First-principles data

At the DD-PBE0 on HSE06 geometries level, Ga on Si's site next to In on Si's site in diamond cubic Si (Fd-3m) (charge -1, spin 1/2, about C3v symmetry, nucleus: Si with 4 Si at 2.35 to 2.36 Å, 3.65 Å from the atom with the most spin, mean of 3 alike) shows a Voronoi atomic spin population ρ of 0.032 electrons.